Calculated properties

With HISS, we obtain for Ba3TaNbO8 in R3m (remark: doubtful: it includes the strain energy of another functional's geometry) a mixing enthalpy with respect to R-3m Ba3Nb2O8 and R-3m Ba3Ta2O8 of 0.049 meV atom⁻¹.